DFT results

When CsMg2Cd2As3 (Pmmm, orthorhombic) is calculated with PET-MAD-S 1.6 (machine-learned potential), the frequency of the lowest Γ-point optical mode (negative values denote imaginary frequencies) is 44.65 1/cm.
When Hf2NbAl (Cmcm, orthorhombic) is calculated with MACE-MPA-0 (machine-learned potential), the frequency of the lowest Γ-point optical mode (negative values denote imaginary frequencies) is 67.92 1/cm.
We ran PBEsol on Nb2Mo5Co (Pmmm, orthorhombic) and found that its frequency of the lowest Γ-point optical mode (negative values denote imaginary frequencies) is 110.0 1/cm.
When ordered Be3Cd0.5Hg0.5Se4 (F-43m, cubic) is calculated with PBEsol, the frequency of the lowest Γ-point optical mode (negative values denote imaginary frequencies) is 46.39 1/cm, the mean electronic dielectric constant ε∞ is 7.058, the photon energy at which the absorption coefficient reaches 10 μm⁻¹ is 2.893 eV, the R(589 nm) is 25.75 %, the optical constant n at 589 nm is 3.052 and the k at 589 nm is 0.155.
We ran PBEsol on Ag2CuSn2 (I4/mmm) and found that its frequency of the lowest Γ-point optical mode (negative values denote imaginary frequencies) is 32.07 1/cm.
We ran HSE06 on LaLi5 (F-43m, cubic) and found that its frequency of the lowest Γ-point optical mode (negative values denote imaginary frequencies) is 131.1 1/cm.
We ran r2SCAN on HfCdMg2 (P4/mmm, tetragonal) and found that its frequency of the lowest Γ-point optical mode (negative values denote imaginary frequencies) is 106.3 1/cm.
We ran PBEsol on ZnSnBr6 (R-3) and found that its frequency of the lowest Γ-point optical mode (negative values denote imaginary frequencies) is 43.73 1/cm.
When CSe2 (P4_2/mnm, tetragonal) (pressurized to 2 GPa) is calculated with rVV10, the frequency of the lowest Γ-point optical mode (negative values denote imaginary frequencies) is 47.15 1/cm.
We ran MACE-MPA-0 (machine-learned potential) on Ca2UCdO6 (Fm-3m) and found that its frequency of the lowest Γ-point optical mode (negative values denote imaginary frequencies) is -228.5 1/cm.
When HfZr2TiO8 (C222) (-3% biaxial strain in the (010) plane) is calculated with PBEsol, the frequency of the lowest Γ-point optical mode (negative values denote imaginary frequencies) is -49.53 1/cm, the mean electronic dielectric constant ε∞ is 4.815 and the long-wavelength refractive index n∞ averaged over polarisation directions is 2.194.
When WAlSe4 (Cmmm, orthorhombic) is calculated with BEEF-vdW, the frequency of the lowest Γ-point optical mode (negative values denote imaginary frequencies) is -99.46 1/cm.
When Zr2Nb2B3 (C2/m, monoclinic) is calculated with PET-OMat-S (machine-learned potential), the frequency of the lowest Γ-point optical mode (negative values denote imaginary frequencies) is 157.9 1/cm.
When FePtPd3Cu3 (Pmm2, orthorhombic) is calculated with SevenNet-0 (machine-learned potential), the frequency of the lowest Γ-point optical mode (negative values denote imaginary frequencies) is 75.47 1/cm.
When Ba2CaMgCd2N2As2 (Cm, monoclinic) is calculated with PET-MAD-S 1.6 (machine-learned potential), the frequency of the lowest Γ-point optical mode (negative values denote imaginary frequencies) is 49.47 1/cm.
When PdCu5P (P4/mmm, tetragonal) is calculated with PET-OMat-S (machine-learned potential), the frequency of the lowest Γ-point optical mode (negative values denote imaginary frequencies) is 102.4 1/cm.
We ran SevenNet-l3i5 (machine-learned potential) on Ni2MnTaO6 (R3, rhombohedral) and found that its frequency of the lowest Γ-point optical mode (negative values denote imaginary frequencies) is 116.2 1/cm.
We ran PET-MAD-S 1.6 (machine-learned potential) on Mg5Pt3 (Cmmm, orthorhombic) and found that its frequency of the lowest Γ-point optical mode (negative values denote imaginary frequencies) is 54.89 1/cm.
We ran PBEsol on Mg2SbN3 (C2/c, monoclinic) and found that its frequency of the lowest Γ-point optical mode (negative values denote imaginary frequencies) is 140.5 1/cm.
We ran rVV10 on C6H8P2O4S (P21/m) and found that its frequency of the lowest Γ-point optical mode (negative values denote imaginary frequencies) is -879.8 1/cm.
When Mo3Ru2Ni (P-6m2, hexagonal) is calculated with PET-OMat-S (machine-learned potential), the frequency of the lowest Γ-point optical mode (negative values denote imaginary frequencies) is 61.28 1/cm.
We ran MEAM (force field) on MnFe4Ni15 (P4/mmm, tetragonal) and found that its frequency of the lowest Γ-point optical mode (negative values denote imaginary frequencies) is 64.63 1/cm.
When Co4Ni3Al (P2/m, monoclinic) is calculated with MACE-MPA-0 (machine-learned potential), the frequency of the lowest Γ-point optical mode (negative values denote imaginary frequencies) is 99.12 1/cm.
We ran rVV10 on C2As2O6S2 (C2/c) (at 6 GPa) and found that its frequency of the lowest Γ-point optical mode (negative values denote imaginary frequencies) is 33.32 1/cm.
When InAl2Sb3 (Imm2) (+2.25% shear strain between [010] and [100]) is calculated with LDA, the frequency of the lowest Γ-point optical mode (negative values denote imaginary frequencies) is 49.96 1/cm.
We ran HSE06 on RuPdSb (F-43m, cubic) and found that its frequency of the lowest Γ-point optical mode (negative values denote imaginary frequencies) is 193.6 1/cm.
We ran rVV10 on COSe (R3m, rhombohedral) (biaxially strained by +4.5% in the (10-10) plane, cell otherwise fixed) and found that its frequency of the lowest Γ-point optical mode (negative values denote imaginary frequencies) is 77.24 1/cm.
When Cd2Hg4S3Se3 (P3m1, trigonal) is calculated with PBEsol, the frequency of the lowest Γ-point optical mode (negative values denote imaginary frequencies) is 16.50 1/cm.
We ran r2SCAN on CoPt3 (P4/nmm) (remark: doubtful) and found that its frequency of the lowest Γ-point optical mode (negative values denote imaginary frequencies) is 42.94 1/cm.
When Co7In (Fm-3m, cubic) is calculated with PBEsol, the frequency of the lowest Γ-point optical mode (negative values denote imaginary frequencies) is 54.23 1/cm.
When NpPt (Cmcm) (+2% biaxial strain in the (001) plane) is calculated with PET-OMat-S (machine-learned potential), the frequency of the lowest Γ-point optical mode (negative values denote imaginary frequencies) is 49.53 1/cm.
We ran PET-MAD-S 1.6 (machine-learned potential) on Ti2PbN (R-3m) and found that its frequency of the lowest Γ-point optical mode (negative values denote imaginary frequencies) is 69.65 1/cm.